Computed values

| Formula | Case | Method | Remark | Result |
|---|---|---|---|---|
| bare Pd(111) | ordered monolayer of the phosphonic acid C8H19O3P (R-PO(OH)2 → RPO3H* + ½ H2, R = octyl) | r2SCAN+rVV10 on rev-vdW-DF2 geometries | not checked against measurements; r2SCAN+rVV10's magnetism here may be an artefact; a small difference, which magnifies errors; at one density or more, without spin, though the layer may be magnetic | grafting energy per additional molecule between grafting densities of 3.81 and 4.36 nm⁻² (negative = favourable) -1.2 eV |
| clean monoclinic ZrO2(-111) | ordered monolayer of the phosphonic acid C12H24F3O3P (R-PO(OH)2 → RPO3H* + H*, R = 12,12,12-trifluorododecyl, H* on a surface anion) | BEEF-vdW on rev-vdW-DF2 geometries | not checked against measurements; a small difference, which magnifies errors; at one density or more, a proton has passed between the heads, so the equation gives their average form; at one density or more, protons moved, so the layer isn't quite the equation's product | grafting energy per additional molecule between grafting densities of 2.25 and 4.51 nm⁻² (negative = favourable) -1.3 eV |